## AuNiPtZn₃Zr₃ (P-6, hexagonal)
DFT-r2SCAN results
ΔE_f: -0.6 eV/atom

## AuBr₂CsI₂ (P2₁/c, monoclinic)
r2SCAN+rVV10 results
ΔE_f: -0.8 eV/atom

## Sr₃Pt₈Bi intermetallic (R3m, rhombohedral)
DFT-r2SCAN results
ΔE_f: -0.7 eV/atom

## AsCo₂GeSr (I4mm, tetragonal)
DFT-r2SCAN results
ΔE_f: -0.5 eV/atom

## protactinium uranium antimonide PaUSb₄ (P4mm, tetragonal)
r2SCAN+rVV10 results
ΔE_f: -0.6 eV/atom

## AsHf₄N₂Sn (P-6m2, hexagonal)
DFT-r2SCAN results
ΔE_f: -1.2 eV/atom

## Cu₅Au₄ intermetallic (I4/mmm, tetragonal)
DFT-r2SCAN results
ΔE_f: 0.0 eV/atom

## PdAsS (Pbcn)
r2SCAN+rVV10 results
ΔE_f: -0.4 eV/atom